Computed values

## gallium(III) arsenide (F-43m), Zn on Ga's site at the Ga core of the 90° Shockley partial, Burgers vector 1/6⟨112⟩, line along ⟨110⟩, glide plane (111), core structure: glide set, with the double-period reconstruction, one defect per 16.0 Å of line
HSE06 on r²SCAN geometries results
remark: not checked against measurements
most stable charge state at the dislocation core with the Fermi level at mid-gap: 1 e
most stable charge state in the bulk with the Fermi level at mid-gap: -1 e

## interstitial Ba in amorphous Si3N4, Fermi level at mid-gap
r²SCAN+rVV10 on r²SCAN geometries results
remark: not checked against measurements; a learned potential made the glass; no lower charge was tried; the guest binds to a flaw of the glass in some cells
charge state with the lowest formation energy: 0.00 e

## extra strontium atom in fluorosilicate glass (SiOF) with F content of 7%, Fermi level at mid-gap
PBEsol on r²SCAN geometries results
remark: not checked against measurements; the glass is a bond-switching model
charge state with the lowest formation energy: 2 e

## interstitial Li in amorphous InGaZnO4, Fermi level at mid-gap
r²SCAN+rVV10 on r²SCAN geometries results
remark: not checked against measurements; a learned potential made the glass
charge state with the lowest formation energy: 1 e

## added Zn atom in organosilicate glass (SiCOH), methyl-to-silicon ratio 2:3, Fermi level at mid-gap
PBEsol on r²SCAN geometries results
remark: not checked against measurements; the glass is a bond-switching model; no lower charge was tried
charge state with the lowest formation energy: 0.00 e

## interstitial Mo in amorphous Zn2SiO4, Fermi level at mid-gap
r²SCAN+rVV10 on r²SCAN geometries results
remark: not checked against measurements; a learned potential made the glass; a higher charge may be more stable
charge state with the lowest formation energy: 3 e

## an extra Ru atom in organosilicate glass (SiCOH) with two methyl groups to three Si, Fermi level at mid-gap
HSE06 on r²SCAN geometries results
remark: not checked against measurements; the glass is a bond-switching model
charge state with the lowest formation energy: 0.00 e

## one Al interstitial in carbon-doped oxide (SiCOH) with a methyl-to-Si ratio of 1/3, Fermi level at mid-gap
PBEsol on r²SCAN geometries results
remark: not checked against measurements; the glass is a bond-switching model
charge state with the lowest formation energy: 1 e

## interstitial Ru in amorphous TiO2, Fermi level at mid-gap
DD-PBE0 on r²SCAN geometries results
remark: not checked against measurements; a learned potential made the glass
charge state with the lowest formation energy: 4 e

## Al atom inserted into amorphous SiOCN containing 11% H, Fermi level at mid-gap
PBEsol on r²SCAN geometries results
remark: not checked against measurements; the glass is a bond-switching model
charge state with the lowest formation energy: 1 e

## interstitial Zn in amorphous CaMgSi2O6, Fermi level at mid-gap
PBEsol on r²SCAN geometries results
remark: not checked against measurements; a learned potential made the glass
charge state with the lowest formation energy: 2 e

## gallium(III) nitride (P6_3mc), Ge on Ga's site at the threading mixed (a+c) dislocation, Burgers vector 1/3⟨11-23⟩, line along [0001], glide plane (1-100), lowest core structure found, one defect per 10.4 Å of line
HSE06 on r²SCAN geometries results
remark: not checked against measurements
most stable charge state at the dislocation core with the Fermi level at mid-gap: 1 e
most stable charge state in the bulk with the Fermi level at mid-gap: 1 e
(+1/-1) transition level above the bulk valence band maximum for the defect at the dislocation core: 2.45 eV

## added Mo atom in a-Si:H (H content 10 at.%), Fermi level at mid-gap
HSE06 on r²SCAN geometries results
remark: not checked against measurements; a learned potential made the glass; no lower charge was tried
charge state with the lowest formation energy: 0.00 e

## silicon (Fd-3m), Sn on Si's site at the 90° Shockley partial, Burgers vector 1/6⟨112⟩, line along ⟨110⟩, glide plane (111), core structure: glide set, with the double-period reconstruction, one defect per 15.4 Å of line
HSE06 on r²SCAN geometries results
remark: not checked against measurements
most stable charge state at the dislocation core with the Fermi level at mid-gap: 0.00 e
most stable charge state in the bulk with the Fermi level at mid-gap: 0.00 e

## interstitial Ru in amorphous GeSe2, Fermi level at mid-gap
DD-PBE0 on r²SCAN geometries results
remark: not checked against measurements; a learned potential made the glass; the guest binds to a flaw of the glass in some cells
charge state with the lowest formation energy: 0.00 e

## an extra In atom in amorphous SiO2 of low density, Fermi level at mid-gap
HSE06 on r²SCAN geometries results
remark: not checked against measurements; the glass is a bond-switching model
charge state with the lowest formation energy: 1 e

## an extra Al atom in amorphous AlN, Fermi level at mid-gap
r²SCAN+rVV10 on r²SCAN geometries results
remark: not checked against measurements; a learned potential made the glass; an electronic state is unsure
charge state with the lowest formation energy: 1 e

## extra Co atom in amorphous hydrogenated SiC (SiC:H) containing 42% H, Fermi level at mid-gap
PBEsol on r²SCAN geometries results
remark: not checked against measurements; the glass is a bond-switching model
charge state with the lowest formation energy: 0.00 e

## an extra Al atom in amorphous Al2SiO5, Fermi level at mid-gap
r²SCAN+rVV10 on r²SCAN geometries results
remark: not checked against measurements; a learned potential made the glass
charge state with the lowest formation energy: 3 e

## interstitial Co in amorphous GeSe2, Fermi level at mid-gap
PBEsol on r²SCAN geometries results
remark: not checked against measurements; a learned potential made the glass; the guest binds to a flaw of the glass in some cells; this method may prefer other sites
charge state with the lowest formation energy: 0.00 e

## interstitial K in amorphous Si4O5N2, Fermi level at mid-gap
PBEsol on r²SCAN geometries results
remark: not checked against measurements; a learned potential made the glass
charge state with the lowest formation energy: 1 e

## an extra Mg atom in organosilicate glass (SiCOH) with CH2 as a quarter of its bridges, Fermi level at mid-gap
PBEsol on r²SCAN geometries results
remark: not checked against measurements; the glass is a bond-switching model; no lower charge was tried
charge state with the lowest formation energy: 0.00 e

## single Li interstitial in amorphous SiOₓ, x = 1.75, Fermi level at mid-gap
PBEsol on r²SCAN geometries results
remark: not checked against measurements; the glass is a bond-switching model
charge state with the lowest formation energy: 1 e

## extra Mg atom in amorphous hydrogenated SiC (SiC:H) containing 42% H, Fermi level at mid-gap
HSE06 on r²SCAN geometries results
remark: not checked against measurements; the glass is a bond-switching model; no lower charge was tried
charge state with the lowest formation energy: 0.00 e

## interstitial K in amorphous LaAlO3, Fermi level at mid-gap
r2SCAN results
remark: not checked against measurements; a learned potential made the glass
charge state with the lowest formation energy: 1 e

## an extra La atom in fluorosilicate glass (SiOF) with 7% F, Fermi level at mid-gap
PBEsol on r²SCAN geometries results
remark: not checked against measurements; the glass is a bond-switching model
charge state with the lowest formation energy: 1 e

## interstitial La in amorphous Ta2O5, Fermi level at mid-gap
r²SCAN+rVV10 on r²SCAN geometries results
remark: not checked against measurements; a learned potential made the glass
charge state with the lowest formation energy: 3 e

## germanium (Fd-3m), interstitial H at the perfect screw dislocation, Burgers vector 1/2⟨110⟩, line along ⟨110⟩, core structure: glide set, reconstructed with a double period, one defect per 16.1 Å of line
HSE06 on r²SCAN geometries results
remark: not checked against measurements; an electronic state is unsure
most stable charge state at the dislocation core with the Fermi level 48% of the way up the gap: 0.00 e
equilibrium charge state q in the bulk for EF = E_VBM + 48% of Eg: 1 e
(+1/0) transition level above the bulk valence band maximum for the defect at the dislocation core: 0.28 eV
(0/-1) transition level above the bulk valence band maximum for the defect at the dislocation core: 0.38 eV
(+1/-1) transition level above the bulk valence band maximum for the defect in bulk material: 0.47 eV

## interstitial Rb in amorphous SiO2, Fermi level at mid-gap
DD-PBE0 on r²SCAN geometries results
remark: not checked against measurements; a learned potential made the glass
charge state with the lowest formation energy: 1 e

## excess Li atom dissolved in P-doped SiO2 glass with P:Si of 1:8, Fermi level at mid-gap
r2SCAN results
remark: not checked against measurements; the glass is a bond-switching model
charge state with the lowest formation energy: 1 e

## an extra Mg atom in amorphous Si2N2O, Fermi level at mid-gap
r2SCAN results
remark: not checked against measurements; a learned potential made the glass; no lower charge was tried; the guest binds to a flaw of the glass in some cells
charge state with the lowest formation energy: 0.00 e

## single Co atom inserted into an amorphous SiCN:H network with 39 at.% H, Fermi level at mid-gap
PBEsol on r²SCAN geometries results
remark: not checked against measurements; the glass is a bond-switching model; this method may prefer other sites
charge state with the lowest formation energy: 0.00 e